First-principles data

According to HSE06-D3//r2SCAN+rVV10, ZrCl4 adsorbed on bare rutile SnO2(110) (coverage 0.78 per nm², intact) (remark: not checked against measurements; partly dissociated, with a bond stretched by over 18%; depends on the slab's thickness; at best metastable, as a reacted form is lower in r2SCAN+rVV10) has an adsorption energy, negative when adsorption is favourable of -3.53 eV.
According to DFT-r2SCAN, V_O near the interfaces of a HfO2/SiO2 bilayer on Si(110) (0.3 Å into the amorphous SiO2 from interface 1, the upper (110) face of Si against SiO2, total charge 0, reaction: Si-Si + H2 → Si-H + H-Si) (remark: one path at one site in one model; not checked against measurements) has an initial-state energy on the reaction path, measured from the bare neutral site and isolated H2 of 0.02 eV, a transition-state energy relative to the isolated neutral site and gas-phase H2 of 1.19 eV and a final-state energy relative to the isolated neutral site and gas-phase H2 of -1.15 eV.
At the DFT-HSE06 level, Al on Hf's site next to a vacancy of O in HfO2 (Pca21) (in its lowest form at each charge) (remark: not checked against measurements) shows a lowest principal value of the force dipole tensor at defect charge q = -1, Fermi level at the top of the valence band (positive when it dilates the crystal) of -14.4 eV, an elastic dipole tensor, middle principal component, q = -1, EF at VBM, positive if the defect expands the lattice of -10.7 eV and a highest elastic dipole principal value for the defect with charge -1, Fermi level at the top of the valence band (expansion positive) of 0.1 eV.
According to DFT-r2SCAN, Sn substituting for Al at the (211) twin boundary in θ-CuAl2 (substituting on the most open Al site, one solute atom per 0.74 nm²) (remark: not checked against measurements) has a segregation energy relative to a substitutional site in bulk CuAl2 (negative = favorable segregation) of -0.12 eV.
At the r2SCAN ΔSCF on r2SCAN+rVV10 geometries level, an O atom (in O2; bonded to O, and to As of the surface) of reacted O3 (split into O2 (on As and Ga) and O (on Ga)) on clean (110)-oriented GaAs surface (adsorption density 0.74 nm⁻²) (remark: not checked against measurements; other products may be lower) shows an initial-state contribution to the O 1s core-level shift relative to O bonded to O in gas-phase O3 of -1.06 eV.
According to LAK on r2SCAN geometries, Te-doped InAs (F-43m, 2.8×10²⁰ cm⁻³, 1.56% of As sites substituted) (periodic dopant array, charge state q = 0, cell fixed to the undoped r2SCAN+rVV10 lattice, no SOC) (remark: not checked against measurements) has a number of conduction-band electrons per donor of 1.
According to ωB97M-V//ωB97X-D3(BJ), the dissociation of CHF2O into HCOF and F in the gas phase (parent molecule: difluoromethoxy radical) (remark: not checked against measurements) has a D_0 of 1.15 eV.
According to PBE0-D3(BJ)//ωB97X-D3(BJ), the gas-phase dissociative electron attachment e⁻ + OSiMe3 → SiMe3 + O⁻ (parent molecule: trimethylsiloxyl radical) (remark: not checked against measurements) has a thermochemical threshold Eth(0 K) of 3.47 eV.
At the PBEsol ΔSCF on r2SCAN+rVV10 geometries level, a Cl atom (bonded to 3 Mo of the surface; one of 2 alike) of reacted Cl2 (split into 2 × Cl (on Mo)) on Mo(110), with half a layer of O in threefold hollows (2×1) (coverage 0.89 per nm²) (remark: not checked against measurements; other products may be lower) shows a Cl 2p3/2 XPS chemical shift referenced to Cl bonded to Cl in gas-phase Cl2, with the work function of the surface without adsorbate added of -3.71 eV.
At the r2SCAN with spin–orbit coupling + Boltzmann transport with a constant mean free path level, Hf2Be17 (R-3m) (r2SCAN structure) (remark: the same calculation in r2SCAN missed its lab check) shows an ordinary RH (B ∥ a, B → 0, 295 K) of 3.08 ×10⁻¹⁰ m³/C, an ordinary Hall coefficient R0 in the low-field limit (T = 295 K, H ∥ c, negative for electrons) of 2.55 ×10⁻¹⁰ m³/C and a directionally averaged low-field Hall coefficient R0 at T = 295 K of 2.90 ×10⁻¹⁰ m³/C.
According to ωB97M-V//r2SCAN+rVV10, the etch reaction HfF4(s) + 2 Hhfac(g) → HfF2(hfac)2(g) + 2 HF(g) of HfF4 bulk phase (C2/c) (remark: only r2SCAN+rVV10 has a lab check's verdict) has an energy of the overall reaction per atom removed of 2.14 eV.
At the DFT-r2SCAN level, a Li dopant on a Ta site in B-Ta2O5 (remark: this charge state isn't settled) shows a nearest-neighbour Li–O distance, charge state +2 of 1.85 angstrom, a Li displacement from the ideal lattice site, charge state +2 of 0.61 angstrom, a nearest-neighbour Li–O distance, charge state +1 of 1.83 angstrom, a Li displacement from the ideal lattice site, charge state +1 of 0.66 angstrom, a nearest-neighbour Li–O distance, charge state 0 of 1.81 angstrom and a Li displacement from the ideal lattice site, charge state 0 of 0.70 angstrom.
At the DFT-PBEsol level, the L12 Al3Sc(111) / 1 atomic plane of rock-salt TiN(001) / L12 Al3Sc(111) junction (lowest layer first, 2D unit cells matched 3:10:3, largest strain 2.3%, close-packed atomic rows parallel, two aligned leads) (remark: the same calculation in r2SCAN missed its lab check; an idealized interface) shows a Wad between TiN and the overlying Al3Sc of 1.81 J m⁻².
At the transition-state theory on r2SCAN+rVV10 level, SiH4 adsorbed on Si(100)-(2×1) with H-Si-Si-H surface dimers (one H per dimer atom) (1.18 nm² supercell, gas pressure 10 Pa) (remark: not checked against measurements) shows a log10 of the equilibrium fractional coverage by the intact molecule at 250 °C, ignoring reactions of -8.5.
At the PBEsol + Boltzmann transport with a constant relaxation time level, tetragonal MgHg2 (I4/mmm) (after r2SCAN structural relaxation) (remark: the same calculation in r2SCAN missed its lab check on Hall coefficients for a constant mean free path; a component's sign depends on the scattering that is assumed) shows an ordinary RH (B ∥ a, B → 0, 295 K) of -1.27 ×10⁻¹⁰ m³/C, an ordinary Hall coefficient R0 in the low-field limit (T = 295 K, H ∥ c, negative for electrons) of -2.46 ×10⁻¹⁰ m³/C and a directionally averaged low-field Hall coefficient R0 at T = 295 K of -1.67 ×10⁻¹⁰ m³/C.
At the DFT-r2SCAN level, wurtzite Al0.67Sc0.33N with substitutional Mg on 12.5% of cations, charge-compensated by N vacancies on 4.17% of the N sublattice (σ = 0, single SQS configuration, Al26Sc16Mg6N46) (remark: the same calculation in r2SCAN+rVV10 missed its lab check) shows an electromechanical coupling factor kt² of 25.8 %.
At the vdW-DF2 level, Ti(OMe)4 adsorbed on Ir(111), with a quarter layer of O in fcc hollows (2×2) (molecularly adsorbed at 0.98 per nm²) (remark: not checked against measurements; counts from the monomer, though the vapour can be largely dimers; a bond of the surface opens) shows an adsorption energy, negative when adsorption is favourable of -1.27 eV.
At the r2SCAN ΔSCF on r2SCAN+rVV10 geometries level, a clean (0001)-oriented α-Al2O3 surface shows an O 1s core-level binding energy of an interior atom about 3 Å below the surface (relative to vacuum, calibrated against one experimental peak) of 535.34 eV.
At the scalar-relativistic ωB97M-V level, the oxygen–calcium neutral-atom pair in isolation (lowest electronic state found, head-on collision, vs. center-of-mass energy) (remark: not checked against measurements) shows a distance of closest approach at 1000 eV of 0.3546 angstrom and a distance of closest approach at 3000 eV of 0.2175 angstrom.
At the detailed balance with unit sticking on RPBE//rev-vdW-DF2 level, Al(CH3CH(CH2)CH3)Br2 adsorbed on Al-terminated Al3Ti(110) (remark: the same calculation in rev-vdW-DF2 missed its lab check on binding energies) shows a log10 k_des (s⁻¹) at 200 °C of 10.2, a log10 k_des (s⁻¹) at 300 °C of 11.5 and a log10 k_des (s⁻¹) at 400 °C of 12.4.
At the DFT-r2SCAN level, the O-Sn pair (O_i–Sn_Si) in alpha-quartz SiO2 (charge state 0) shows a QTAIM charge of a single Si atom 3.0 Å away from the defect centre of 3.22 e, a QTAIM charge of a single O atom 3.0 Å away from the defect centre of -1.61 e, a QTAIM charge of a single O atom 3.1 Å away from the defect centre of -1.61 e, a QTAIM charge of a single O atom 3.2 Å away from the defect centre of -1.61 e, a QTAIM charge of a single O atom 3.5 Å away from the defect centre of -1.61 e and a QTAIM charge of a single Si atom 3.6 Å away from the defect centre of 3.23 e.
At the r2SCAN + a Boltzmann size-effect model level, RhZn (Pm-3m) ((110) top surface, current in that plane and perpendicular to [001], single crystal with fully diffuse surfaces) (remark: not checked against measurements; its bulk resistivity comes from a calculation that missed its lab check) shows a ρ(295 K) of a square wire, w = h = 5 nm of 19.2 micro-ohm cm, a ρ(295 K) of a square wire, w = h = 10 nm of 11.8 micro-ohm cm and a ρ(295 K) of a square wire, w = h = 20 nm of 8.02 micro-ohm cm.
According to HSE06 (partly with r2SCAN force constants) + T-matrix and Boltzmann transport, interstitial N in cubic diamond (C) (uncharged, spin moment 1 μB per defect, 1e20 defects per cm³) (remark: the same calculation in r2SCAN missed its lab check; leaves out scattering by the defect's spin or reorientation; from a small supercell, whose images affect the defect strongly) has a defect contribution to the mean phonon scattering rate at 4 THz of 0.22 ns⁻¹, a defect contribution to the mean phonon scattering rate at 6 THz of 1.3 ns⁻¹, a defect contribution to the mean phonon scattering rate at 8 THz of 6.0 ns⁻¹, a defect contribution to the mean phonon scattering rate at 12 THz of 78 ns⁻¹, a defect contribution to the mean phonon scattering rate at 16 THz of 130 ns⁻¹ and a defect contribution to the mean phonon scattering rate at 24 THz of 90 ns⁻¹.
At the r2SCAN (VASP) level, Si on Ga's site at the antiphase boundary on (110) in GaP (F-43m) (after sliding sideways from the ideal structure, charge +1) (remark: not checked against measurements; the reference site may not be converged) shows an E_seg at the site nearest the fault plane, negative for binding of -0.136 eV.